LaMgGa [P-62m] was studied in r²SCAN, where its compression modulus equals 53 GPa.

orthorhombic Cs2CuPdO4 [Amm2, no. 38] was studied in r²SCAN, where its NN Cu–O separation equals 1.82 Å, its NN Pd–O separation equals 1.97 Å and its NN Cs–O separation equals 2.96 Å.

Within r²SCAN, TiTa3Nb2 [Cmmm] is found to have an E_f of 0.0 eV/atom.

C18H12N6NiS4 [P-1] was studied in r²SCAN+SOC, where its valence-band spin splitting equals 0.00 meV, its VB spin-splitting coefficient α equals 0.00 eV Å, its conduction-band spin splitting Δc equals 0.00 meV and its k-linear conduction-band spin-splitting coefficient equals 0.00 eV Å.

Within r²SCAN, hexagonal Ti6FeSn2 [P-62m, no. 189] is found to have a NN Ti–Fe separation of 2.42 Å and a NN Ti–Sn separation of 2.86 Å.

orthorhombic Ta2W3Mo [Cmmm, no. 65] was studied in r²SCAN, where its average Bader volume of Ta equals 14.5 Å3, its average Bader volume of W equals 18.1 Å3 and its average Bader volume of Mo equals 15.4 Å3.

Within r²SCAN+rVV10, cubic Cs2NaEuBr6 [Fm-3m, no. 225] is found to have an E_f of -2.0 eV/atom.

Within r²SCAN, Sc2HfZn6 [P6/mmm] is found to have a V/N of 17 Å3/atom.

hexagonal Hf2Co12B7 [P-6, no. 174] was studied in r²SCAN, where its Hf 5d orbital occupancy per atom equals 3.0, its mean energy of the filled hafnium 5d states measured from the Fermi level equals -3.46 eV, its Co 3d orbital occupancy per atom equals 7.8, its mean energy of the filled cobalt 3d states measured from the Fermi level equals -2.16 eV, its B 2p orbital occupancy per atom equals 2.7 and its mean energy of the filled boron 2p states measured from the Fermi level equals -4.21 eV.

tetragonal Mn4Rh4Pt5 [I4/m, no. 87] was studied in r²SCAN, where its size of the spin moment per manganese atom with spin-orbit interaction included equals 3.90 Bohr magnetons and its size of the spin moment per platinum atom with spin-orbit interaction included equals 0.17 Bohr magnetons.

orthorhombic KNa2AgO2 [Pnnm, no. 58] was studied in r²SCAN shifted to the HSE06 gap, where its index of refraction along a at a wavelength of 589 nm equals 1.92, its n (E ∥ b, λ = 589 nm) equals 1.95 and its refractive index at 589 nm for light polarized along c equals 1.86.

monoclinic Fr2Li3I5 [C2/m, no. 12] was studied in r²SCAN+rVV10, where its average Bader volume of Fr equals 44.7 Å3, its average Bader volume of Li equals 4.2 Å3 and its average Bader volume of I equals 57.2 Å3.

Within r²SCAN+SOC, monoclinic BaPt2P3 [P21/c, no. 14] is found to have a r2SCAN band gap with spin-orbit coupling of 0.17 eV.

Within r²SCAN, tetragonal V4MoRu [P4/mmm, no. 123] is found to have a density of electronic states at εF of 0.46 per eV per atom.

tetragonal Fe4Ni15Ru [P4/mmm, no. 123] was studied in r²SCAN, where its magnetization M equals 1.3 μB per atom.

Within r²SCAN+rVV10, monoclinic C21H16Cl2O [C2/c, no. 15] is found to have a V/N of 10 Å3/atom.